GaAs, Be_Ga-Va_As, charge +1, spin 1/2, about Cs symmetry, nucleus: As with 4 Ga at 2.45 to 2.46 Å, 6.19 Å from the atom with the most spin
functional: HSE06
remark: this charge is never the stable one
⁷⁵As nuclear quadrupole coupling constant: -3.90 MHz
η_Q: 0.71
Voronoi spin population of the atom: 0.013 electrons
l = 0 projected spin population in the atom's PAW sphere: 0.001 electrons
p-orbital spin population in the atom's PAW sphere: 0.006 electrons